monoclinic ordered BiInS0.5Te2.5 in P2/m | r²SCAN+D3(BJ) | formation enthalpy: -0.32 eV atom⁻¹
monoclinic ordered Bi2S0.5Se2.5 in Cm | r²SCAN+D3(BJ) | formation enthalpy: -0.44 eV atom⁻¹
Mn2CoS3O3 in Cm | r²SCAN+rVV10 | formation enthalpy: -1.07 eV atom⁻¹
K5LiAs2 in R-3m | DFT-HSE06 | formation enthalpy: -0.42 eV atom⁻¹
monoclinic Mo3Al8 in C2/m | PET-MAD-S 1.6 (machine-learned potential) | formation enthalpy: -0.37 eV atom⁻¹
orthorhombic ordered In0.8Ga0.2As0.4Sb0.6 in Imm2 | PET-OMat-S (machine-learned potential) | formation enthalpy: -0.14 eV atom⁻¹
orthorhombic Mg2CdS2Se in Cmc2_1 | DFT-HSE06 | formation enthalpy: -1.28 eV atom⁻¹
WMo4Se10 in Cm | HSE06+D3(BJ) (remark: doubtful: it includes the strain energy of another functional's geometry) | formation enthalpy: -0.71 eV atom⁻¹
monoclinic NaAuPbSe2 in P2/c | rSCAN (remark: doubtful: it includes the strain energy of another functional's geometry) | formation enthalpy: -0.67 eV atom⁻¹
monoclinic Sr2Ba3CdPb2Te8 in C2/m | OFR2 (remark: doubtful: it includes the strain energy of another functional's geometry) | formation enthalpy: -1.30 eV atom⁻¹
Zr3NiSi3 in C2/m | DFT-r2SCAN | formation enthalpy: -0.98 eV atom⁻¹
A15 Mo3Ge in Pm-3n | DFT-r2SCAN | formation enthalpy: -0.16 eV atom⁻¹; vs lab value: formation enthalpy -21 kJ/mol
monoclinic PdCo2AuIn6 in Pm | DFT-PBEsol | formation enthalpy: -0.15 eV atom⁻¹
monoclinic NbSe2Br2 in C2/m | PET-OMAD-S+D3(BJ) (machine-learned potential) (remark: doubtful: it relaxed to a cell whose proportions differ from the given one's by over 8%) | formation enthalpy: -0.90 eV atom⁻¹
tetragonal Pu2Rh2In in P4/mbm | DFT-PBEsol | formation enthalpy: -0.59 eV atom⁻¹
trigonal Hg3S2Se in P3m1 | DFT-PBEsol | formation enthalpy: -0.20 eV atom⁻¹
Sr2Ag in Pnma | PET-OMAD-S (machine-learned potential) | formation enthalpy: -0.17 eV atom⁻¹
monoclinic Co3NiSe8 in C2/m | DFT-HSE06 (remark: doubtful: it includes the strain energy of another functional's geometry) | formation enthalpy: -0.29 eV atom⁻¹
Al3Sb2As in Cmcm | rSCAN | formation enthalpy: -0.09 eV atom⁻¹
hexagonal ordered Ta0.6Nb0.4N in P-6m2 | DFT-PBEsol | formation enthalpy: -1.33 eV atom⁻¹
orthorhombic Ti3FeN in Cmcm | DFT-r2SCAN | formation enthalpy: -0.89 eV atom⁻¹
SnSbO2Cl in Cmcm | MACE-MPA-0 (machine-learned potential) | formation enthalpy: -1.39 eV atom⁻¹
NaLi3C2O6 in P-3m1 | DFT-HSE06 | formation enthalpy: -1.77 eV atom⁻¹
tetragonal Y4Cu4O4Se3S in I4mm | DFT-PBEsol | formation enthalpy: -2.04 eV atom⁻¹
tetragonal SrRuSb2 in P4/nmm | OFR2 (remark: doubtful: it includes the strain energy of another functional's geometry) | formation enthalpy: -0.56 eV atom⁻¹
monoclinic AgSi2As3 in Cc | DFT-PBEsol | formation enthalpy: 0.03 eV atom⁻¹
Sn2PtS6 in C2/m | r²SCAN+D3(BJ)-ATM (remark: doubtful: it includes the strain energy of another functional's geometry) | formation enthalpy: -0.59 eV atom⁻¹
tetragonal NbVCo2 in P4/mmm | PET-OMat-S (machine-learned potential) | formation enthalpy: -0.12 eV atom⁻¹
La4Co2PdAuC2 in I4/mmm | DFT-PBEsol | formation enthalpy: -0.42 eV atom⁻¹
tetragonal BaPd2Au4 in I4/mmm | DFT-PBEsol | formation enthalpy: -0.37 eV atom⁻¹
La2MnAuN in P4/mmm | DFT-PBEsol | formation enthalpy: -0.79 eV atom⁻¹
trigonal HfTa3C2As2 in P3m1 | DFT-HSE06 (remark: doubtful: it includes the strain energy of another functional's geometry) | formation enthalpy: -0.86 eV atom⁻¹